According to HSE, the V_N defect in wurtzite aluminium nitride (P6₃mc, hexagonal) (charge -2, spin 1/2, about Cs symmetry, nucleus: N with 4 Al at 1.86 to 1.95 Å, 3.51 Å from the atom with the most spin, mean of 2 alike) has an a_iso(¹⁴N) of 27.0 MHz, an axial part b of the ¹⁴N hyperfine interaction (A∥ = a_iso + 2b) of 2.34 MHz, a quadrupolar coupling constant CQ for nitrogen-14 of -0.22 MHz, an electric field gradient asymmetry parameter of 0.83, a Voronoi spin population of the atom of 0.057 electrons and a s-projected spin magnetization within the atom's PAW sphere of 0.009 electrons.

At the PBEsol on HSE06 geometries level, O_N–V_N in β-trisilicon tetranitride (charge +1, spin 1/2, on the N site with 3 Si at a mean 1.73 Å and the N site with 3 Si at a mean 1.74 Å, about Cs symmetry, nucleus: N with 3 Si at 1.72 to 1.74 Å, 3.52 Å from the atom with the most spin, mean of 2 alike) (remark: this charge is never the stable one) shows an a_iso(¹⁴N) of 8.61 MHz, an axial part b of the ¹⁴N hyperfine interaction (A∥ = a_iso + 2b) of 1.95 MHz, a quadrupolar coupling constant CQ for nitrogen-14 of -2.15 MHz and a Voronoi spin population of the atom of 0.039 electrons.

At the DD-PBE0 on HSE06 geometries level, the V_Ga defect in wurtzite gallium mononitride (charge -1, spin 1, about Cs symmetry, nucleus: N with 3 Ga at 1.86 to 1.87 Å, 3.48 Å from the atom with the most spin, mean of 2 alike) shows an a_iso(¹⁴N) of 4.06 MHz, an axial part b of the ¹⁴N hyperfine interaction (A∥ = a_iso + 2b) of 2.00 MHz, a quadrupolar coupling constant CQ for nitrogen-14 of -1.76 MHz and a Voronoi spin population of the atom of 0.082 electrons.

At the DD-PBE0 on HSE06 geometries level, the Zn_Si defect in orthorhombic Si₂N₂O (disilicon dinitride oxide) (Cmc2₁, orthorhombic) (charge +1, spin 3/2, about C1 symmetry, nucleus: N with 2 Si at 1.74 to 1.75 Å and 1 Zn at 1.97 Å, with the most spin, mean of 2 alike) (remark: not fully relaxed) shows an a_iso(¹⁴N) of 10.9 MHz, an axial part b of the ¹⁴N hyperfine interaction (A∥ = a_iso + 2b) of 12.9 MHz, a quadrupolar coupling constant CQ for nitrogen-14 of 5.05 MHz and a Voronoi spin population of the atom of 0.854 electrons.